First-principles data

crystal & symmetry & functional & remark & excess enthalpy over a mechanical mixture of P3m1 Ac$_2$NOCl and P3m1 Ac$_2$NOBr [meV/atom] \\
\hline
Ac$_4$N$_2$O$_2$BrCl & Cm, No. 8 & DFT (LDA) & doubtful: it includes the strain energy of another functional's geometry & 4.204 \\